DFT results

PBEsol gives tetragonal Pd3GeSi2 [P4/mmm] a lowest optical phonon at the zone centre (negative if imaginary) of 35.91 cm⁻¹.
PBEsol gives rhombohedral CuKF2 [R-3m] a lowest optical phonon at the zone centre (negative if imaginary) of 123.2 cm⁻¹.